Computed values

Calculations on orthorhombic Sc8P4Se3S (space group Fmm2) with r2SCAN+rVV10 (remark: doubtful: it includes the strain energy of another functional's geometry) yield an energy of mixing ΔE_mix (reference states: Sc2PSe and Sc2PS, both in space group Pmmn) of 3.303 meV/atom.